At the r2SCAN on HSE06 geometries level, In on Ga's site next to Li on Ga's site in wurtzite GaN in P63mc (charge 0, spin 1, about C1 symmetry, nucleus: In with 4 N at 2.09 to 2.12 Å, part of the defect, 3.81 Å from the atom with the most spin) (remark: the isotropic part lacks core polarization) shows a ¹¹⁵In isotropic hyperfine constant of -25.9 MHz and an axial component of the ¹¹⁵In hyperfine tensor, (A∥ − a_iso)/2 of 2.66 MHz.
At the r²SCAN level, an Ar interstitial (Arᵢ) in wurtzite BeO in #186 (remark: the guest may have taken a host atom's site) shows a shortest Ar–Be separation, defect charge +2 of 2.16 Å.
According to RPBE//rev-vdW-DF2, H abstraction from CH₃CH₂OH* forming CH₂CH₂OH* and H* on Ru(0001) functionalized with 2.5 acac per nm² (1.59 nm² cell, acac: acetylacetonate) (remark: the reactant is unbound in this method, so this means little) has a barrier height from the adsorbed reactant to the transition state of 0.93 eV.
According to r2SCAN-D4//ωB97X-D3(BJ), gaseous Fe(CO)3(PF3)⁺ (doublet, cation of: tricarbonyl(trifluorophosphine)iron) (remark: a ground state's spin is unsure) has an electronic energy of the quartet relative to the doublet of 0.52 eV.
According to r2SCAN+rVV10, a short-circuited TiN(111)/Hf₀.₅Zr₀.₅O₂(001)/TiN(111) capacitor with a polar Pca2_1 film and Ti-terminated electrodes (8 cation planes thick, ordered alloy, rock-salt TiN strained to fit the film, abrupt single-domain model, polarization counted from cubic fluorite, polarized from bottom to top, with one O vacancy in the outermost layer at the top interface, one per 79 Å², neutral cell) (remark: not checked against measurements; the film became distorted at an interface) has an electrons transferred from defect to bottom-electrode atoms (Bader) of -0.02 and a number of electrons donated by the defect to the top electrode's own atoms (Bader analysis) of -0.06.
At the HSE06 level, F on O's site next to Ge on Al's site in α-Al2O3 in R-3c (in its lowest form at each charge) (remark: the pair may not be bound; its two charges lie on unlike sites or axes; not checked against measurements) shows a (+2/0) defect level above the top of the valence band of 4.65 eV, a dε(+2/0)/dP, referenced to the VBM of 22 meV/GPa and a d(E_C − E_T)/dp, +2/0 level of 29 meV/GPa.
At the PBEsol on HSE06 geometries level, the Hf–Hf complex (HfLa–HfLa) in hexagonal La₂O₃ (charge +1, spin 1/2, about C1 symmetry, nucleus: Hf with 5 O at 2.02 to 2.12 Å, part of the defect and with the most spin) (remark: this charge is never the stable one) shows a spin density integrated over the atom's Voronoi cell of 0.112 electrons.
At the r²SCAN level, wurtzite CdSe (P63mc) with an Ga-for-Cd substitution level of 2.78%, 4.9×10²⁰ per cm³ (periodically repeated neutral impurity, at the pure host's r2SCAN+rVV10 lattice constants, SOC not included) (remark: the same calculation in HSE06 missed its lab check) shows an E_F relative to the VB edge of 2.092 eV, a blue shift of the absorption edge of 1.113 eV, an optical effective mass of the conduction electrons of 0.351 m0 and an unscreened Drude plasma energy of 1.39 eV.
According to HSE06 on r2SCAN geometries, a Zn atom (neighbours O at 1.92, 2.01 and 2.14 Å; nearest metal Zn at 2.68 Å; 3.04 Å from the defect) with the most spin in its sphere at an O vacancy holding one H (charge 0; as H on metal; the missing O was bonded to 3 In; nearest metals In at 2.0 Å, In at 2.0 Å, In at 2.3 Å, Zn at 2.8 Å and Zn at 3.0 Å) in amorphous In-Ga-Zn oxide (In:Ga:Zn = 4:2:3) (remark: not checked against measurements; a learned potential made the glass; it may ionize in a larger cell; the isotropic part lacks core polarization; this form is never the stable one in HSE06) has a ⁶⁷Zn Fermi contact coupling constant of 532 MHz, a smallest-magnitude ⁶⁷Zn A-tensor principal component of 520 MHz, an intermediate-magnitude principal value of the ⁶⁷Zn hyperfine tensor of 522 MHz and a principal value of A(⁶⁷Zn) with the largest magnitude of 553 MHz.
According to RPBE//rev-vdW-DF2, the reaction Cu(iPr-amd)* + H* → Cu* + HiPr-amd* on Al/Cu-terminated θ-CuAl2(101) (HiPr-amd: N,N'-diisopropylacetamidine, iPr-amd: N,N'-diisopropylacetamidinate) has an activation energy E_a (reference: reactants adsorbed separately) of 1.25 eV.
At the HSE06 level, a Cl interstitial (Clᵢ) in distorted-rutile NbO₂ in #88 (remark: this charge state isn't settled) shows a shortest Cl–O separation, defect charge +1 of 2.37 Å and a shortest Cl–O separation, defect charge -1 of 2.36 Å.
According to harmonic transition-state theory on RPBE//rev-vdW-DF2, the reaction AlH2I* → AlHI* + H* on Al-terminated NiAl(100) has a lg(k_fwd/s⁻¹) at 200 °C of 10.2, a lg(k_fwd/s⁻¹) at 300 °C of 10.8, a lg(k_fwd/s⁻¹) at 400 °C of 11.2, a log10(k_rev/s⁻¹) at 300 °C, per site at unit coverages of 6.9 and a base-10 logarithm of the reactive sticking coefficient at 300 °C of 0.0.
According to HSE06+D3(BJ), interstitially incorporated H close to where an amorphous HfO₂ film meets a single layer of WSe₂ (interface 1, 0.3 Å deep in monolayer WSe₂, binds 1 O when in charge state +1 and 1 Hf when in charge state -1) (remark: one site in one model; this method missed its lab check) has an effective correlation energy U (negative for negative-U behavior), charge state 0 of -3.20 eV.
According to r2SCAN ΔSCF, amorphous In-Ga-Zn-O (In:Ga:Zn = 3:1:1) (pristine, quenched model 8) (remark: such values missed their lab check; a learned potential made the glass) has a change in the site-averaged binding-energy spacing ΔE_B(O 1s − In 3d) on going from crystalline In₂O₃ to the sample of -0.01 eV, a change in mean [BE(O 1s) − BE(Ga 2p)] vs. crystalline β-Ga₂O₃ of -0.43 eV and a change in the site-averaged binding-energy spacing ΔE_B(O 1s − Zn 2p) on going from crystalline ZnO to the sample of -0.39 eV.
According to HSE06, substitutional Lu on the W site in freestanding 2H-WS₂ monolayer (remark: may be a broken-symmetry spin state; such sites, shapes and spins missed their lab check) has a total spin magnetisation (q = -1) of 0.0 μB.
At the r2SCAN ΔSCF on r2SCAN+rVV10 geometries level, an O atom (in O4Ru; bonded to Ru) of reacted RuO4 (inserted into a surface bond) on Cl-terminated Ge(100)-(2×1) (one Cl per dimer atom) (at a coverage of 0.78/nm²) (remark: not checked against measurements; other products may be lower; less sure, as electrons probably drifted into a level that the hole pulls down) shows a chemical shift ΔE_b of the oxygen 1s binding energy relative to oxygen bonded to ruthenium in RuO₄ vapour of -2.80 eV and a final-state component ΔE_final of the O 1s shift from O bonded to Ru in RuO₄ gas of -2.77 eV.
According to ωB97M-V/SMD//B3LYP-D4, the aqueous cleavage of the Si-O bond of Si(OH)3-OH by OH⁻ (no further explicit waters, etchant at 1 mol/L, associative path) (remark: this method missed its lab check; with so few waters the separated reactants lie too high, so the etchant seems too reactive) has a ΔG_RC relative to isolated reactants (T = 25 °C) of -52.1 kJ mol⁻¹, an activation free energy from the separated reactants to the first transition state (Si–O bond formation) at 25 °C of 2.8 kJ mol⁻¹, a Gibbs free energy of the intermediate (adduct) relative to the separated reactants at 25 °C of -36.2 kJ mol⁻¹, a ΔG‡(TS2) with respect to the separated reactants for Si–O bond scission at 25 °C of 1.9 kJ mol⁻¹ and a G_rel of the product complex (25 °C, reference: infinitely separated reactants) of -52.9 kJ mol⁻¹.
At the PBEsol (partly with r2SCAN force constants) + T-matrix level, H at the P position (HP) in zinc-blende InP in #216 (relaxed off-site H configuration, +2 charge state) (remark: not checked against measurements; the defect's scattering is probably a little low; a charged defect's resonance can depend on the cell's size) shows a lowest phonon scattering resonance frequency (sharp or broad) from phase-shift analysis of 1.4 THz.
At the r2SCAN+rVV10 level, a regular Al-O bond near the interface of orthorhombic HfO₂(100) on amorphous Al₂O₃ (1.1 Å into the amorphous Al2O3 from interface 1, total charge 0, reaction: Al-O + H2 → Al-H + H-O) (remark: one path at one site in one model; may include a change elsewhere in the stack; r2SCAN's zero-point terms may not suit the hybrids; not checked against measurements) shows a TS energy referenced to the separated reactants, neutral site and gas-phase H₂ of 2.51 eV.
According to ωB97M-V//r2SCAN+rVV10, the ligand transfer F* + BBr3 → Br* + BFBr2, which hands Br to a top Hf atom (originally bonded to 6 F) on HfF₄(100) (lateral cell area of 1.52 nm²) (remark: not checked against measurements) has a ΔE of the deepest bound state found vs. the separated reactants of -1.23 eV and an E(separated products) − E(most strongly bound state found) of 0.75 eV.
At the PBEsol level, antipolar orthorhombic HfO₂ (space group Pbca) in which aluminum and gadolinium substitute for 6.25% and 6.25% of the cations, respectively, and 3.12% of the oxygen sites are left empty to compensate (unstressed, disorder represented by a single Hf₂₈Al₂Gd₂O₆₂ quasirandom cell) (remark: not checked against measurements) shows a shortest axis of the pseudocubic unit cell of 5.019 Å, a second-longest pseudocubic lattice parameter of 5.055 Å and a largest of the three pseudocubic cell lengths of 5.196 Å.
At the PBE0-D3(BJ)/SMD//B3LYP-D4 with no outer waters and a literature proton hydration energy level, the aqueous equilibrium [Sn(H3SiO4)(OH)3(H2O)2] ⇌ [Sn(H3SiO4)(OH)4(H2O)]⁻ + H⁺ (ligand, in any protonation state: silicate) (remark: the same calculation in ωB97M-V/SMD missed its lab check; the method's mean absolute error on like measurements is 4.1 log units) shows an ionisation constant pKa at 25 °C of 5.1.
At the HSE06 (partly with r2SCAN force constants) + T-matrix and Boltzmann transport level, Pb at the Zn position (PbZn) in GaInZnO₄ in #160 (ordered model, q = +2, n_def = 1×10²⁰ cm⁻³, without phonon-carrier scattering) (remark: the same calculation in r2SCAN missed its lab check on dopants that give free carriers; the defect's scattering is probably a little low; the real, disordered material conducts heat much less well) shows an average phonon-defect scattering rate at 0.5 THz due to force-constant changes only of 0.017 ns⁻¹, an average phonon-defect scattering rate at 1 THz due to force-constant changes only of 0.27 ns⁻¹, an average phonon-defect scattering rate at 1.5 THz due to force-constant changes only of 1.9 ns⁻¹, an average phonon-defect scattering rate at 2 THz due to force-constant changes only of 7.0 ns⁻¹, an average phonon-defect scattering rate at 3 THz due to force-constant changes only of 50 ns⁻¹ and an average phonon-defect scattering rate at 4 THz due to force-constant changes only of 32 ns⁻¹.
According to RPBE//rev-vdW-DF2, *CoH → *Co + *H on the mixed Co/Si-terminated CoSi₂(110) surface (remark: this method puts whole depositions too far uphill) has a reaction energy relative to isolated adsorbed species, without coadsorbate interactions of -0.15 eV.